Calculations on GePTe3 (space group #148) with r2SCAN+D3(BJ) (remark: doubtful: it relaxed to a cell whose proportions differ from the given one's by over 8%; without LO-TO splitting) yield a top zone-centre optical mode of 298 1/cm. With r2SCAN+D3(BJ), we obtain for HfZr2SSe5 (space group P3m1) a formation energy from the elements of -1.62 eV/atom.